[r2SCAN+rVV10] Rb2SnAsH in P21/m: CBM effective mass = 0.24 m0
[r2SCAN+rVV10] C16H15 in P-1: CBM effective mass = 2.40 m0
[r2SCAN+rVV10] C9H9BN6O3 in P6_3/m: CBM effective mass = 1.70 m0
[r2SCAN] rubidium lithium zirconium oxide (Rb2Li2ZrO4) in C2/m: CBM effective mass = 1.00 m0